PBEsol gives a neutral Zn vacancy in InGaZnO4 (space group R3m) (28-atom cell) a total spin moment m_s of the cell of 2 Bohr magnetons and a largest atomic spin magnetic moment of 0.405 Bohr magnetons.
LDA predicts that IrCaLiH6 (space group F-43m) has a calculated largest energy gap near the Fermi level of 3.248 eV and a calculated E_LUMO − E_HOMO of 3.248 eV.
PBE+D3(BJ) gives ZnMgGe2O6 (space group C2/c) a calculated bandgap of 2.4 eV.
PBEsol gives a (10-11)-oriented film of sodium niobium oxide (approximately 9 Å thick) a VBM depth below vacuum of 6.4 eV.
PET-OMAD-S (machine-learned potential) gives the anti-rutile dititanium nitride(001) surface (t_film = 6.0 Å) a surface energy σ of 2.7 J m-2.
r2SCAN gives the hexagonal molybdenum phosphide(11-20) surface (t_film = 9.6 Å) a ⟨d_NN⟩ of 2.418 Å, a distance between the top and bottom atomic planes of the slab of 8.335 Å and a shortest interatomic distance of 2.365 Å.
r2SCAN predicts that a 2D sheet of GaNiS2Br2 (space group Pmm2) (number of layers: 2) has a DOS near E_F (about ±0.2 eV) of 0.349 states/eV per atom, a spin polarisation of the electronic states near the Fermi level of 60.97 % and a largest atomic spin magnetic moment of 0.184 Bohr magnetons.
HSE06 predicts that a (001) film of SnO2 (about 8 Å thick, with V for the outermost Sn) has a calculated bandgap of 3.2 eV.
PBEsol gives the TaHfC2(10-10) surface (space group R-3m) (t_film = 3.7 Å) a DOS near E_F (about ±0.2 eV) of 0.338 states/eV per atom.
PBEsol+D3 predicts that Cd4SrBaP4 (space group C2/m) has a calculated bandgap of 0.9 eV.
PET-MAD-S 1.6 (machine-learned potential) gives Si-site Ge (Ge(Si)) in ZnSiSb2 (space group R3m) (sublattice concentration 1/13) a substitutional energy of -0.2 eV.
LDA predicts that the (11-20) surface of CoAg (space group P-6m2) (5.3 Å film) has a work function Φ of 4.7 eV.
r2SCAN predicts that CSi11 (space group C2) has a hole eff. mass (directional harmonic avg.) of 0.246 m_0.
r2SCAN gives SnGe3 (space group P3m1) a cell parameter a of 4.170 Å and a unit cell dimension c of 20.60 Å.
GFN1-xTB (tight binding) gives Si4Ge3C (space group P-43m) a DOS near E_F (about ±0.4 eV) of 0.168 states/eV per atom, a Hill-averaged shear modulus G_H of 46.31 GPa, a Hill Young's modulus E_H of 120.3 GPa, a formation energy referenced to the F-43m phases of SiGe and SiC of 138.2 meV per atom, a ν_VRH of 0.299 and a theoretical Vickers hardness (H_v, empirical model) of 6.993 GPa.
HSE06@PBE gives the (10-10) surface of 2H-SiC (space group P63mc) (13.4 Å film, hydrogen-capped) a calculated bandgap of 3.6 eV. Experiment gives bulk SiC (2H, P63mc) a band gap of 3.3 eV (indirect).
PET-OMat-S (machine-learned potential) predicts that Ga3AlPAs2Sb (space group Cm) has a Hill-averaged shear modulus G_H of 37.34 GPa, a Hill Young's modulus E_H of 92.59 GPa, a maximum phonon frequency at Γ (simulation cell) of 372.3 cm⁻¹, a formation energy referenced to the P-42m phases of Ga4PAs2Sb and Al4PAs2Sb of 0.712 meV per atom, a ν_VRH of 0.240 and a theoretical Vickers hardness (H_v, empirical model) of 5.638 GPa.
SevenNet-0 (machine-learned potential) gives VNbC (space group P21/m) a Hill-averaged shear modulus G_H of 69.00 GPa and a Hill Young's modulus E_H of 183.2 GPa.
LDA gives Ta2PdN3Br3 (space group Cm) a formation enthalpy of -0.9 eV per atom.
CHGNet 0.3.0 (machine-learned potential) gives the cobalt aluminide(010) surface (space group C2/m) (t_film = 5.8 Å) a surface energy σ of 1.8 J m-2.
AM05 predicts that NiFeF4 (space group Cmmm) (remark: doubtful: the moment doesn't fit the electron count, so bands are partly filled on this k-mesh) has a largest atomic spin magnetic moment of 3.680 Bohr magnetons.
PBE+D3(BJ) predicts that a sheet of In4Se3S (space group Cm) (2 layers) (remark: doubtful) has a VBM depth below vacuum of 5.7 eV.
PBE gives neutral antisite Ge on the I sublattice (Ge(I)) (site 2 of 2) in TlGeI3 (space group Cmcm) (supercell of 30 atoms) a total spin moment m_s of the cell of 1 Bohr magnetons and a largest atomic spin magnetic moment of 0.194 Bohr magnetons.
PBE predicts that V3Al (space group Pm-3n) has a DOS near E_F (about ±0.4 eV) of 1.471 states/eV per atom, a spin polarisation of the electronic states near the Fermi level of -7.21 % and a largest atomic spin magnetic moment of 0.256 Bohr magnetons.